{"formula": "Cs₃NpO₄(OH)₂·3H₂O", "sg": "C2/c, No. 15", "xc": "r²SCAN", "vibrational free energy (50 K) [meV/atom]": 148, "vibrational free energy (100 K) [meV/atom]": 145, "vibrational free energy (200 K) [meV/atom]": 132, "vibrational free energy (298 K) [meV/atom]": 112, "vibrational free energy (600 K) [meV/atom]": 22, "vibrational free energy (1000 K) [meV/atom]": -143}
{"formula": "ZnBa₂S₃", "sg": "Pnma, No. 62", "xc": "r2SCAN+rVV10", "vibrational free energy (50 K) [meV/atom]": 29, "vibrational free energy (100 K) [meV/atom]": 25, "vibrational free energy (200 K) [meV/atom]": 4, "vibrational free energy (298 K) [meV/atom]": -28, "vibrational free energy (600 K) [meV/atom]": -168, "vibrational free energy (1000 K) [meV/atom]": -413}